First-principles data

Calculations on In2SeBr6 (I4/m, No. 87) with DFT-PBEsol yield a formation energy of -0.53 eV/atom. With DFT-HSE06, we obtain for TiNbWAl (P4mm) (at 7.5 GPa) a lowest optical phonon at the zone centre (negative if imaginary) of 157.1 cm⁻¹. Calculations on In3Ga2Al2Sb7 (R3m, No. 160) with DFT (LDA) yield a formation energy of -0.10 eV/atom. Calculations on CdPbSeTe (P3m1, No. 156) (pressurized to 4.5 GPa) with r2SCAN+D3(BJ) yield a volume of 29.7 Å³/atom.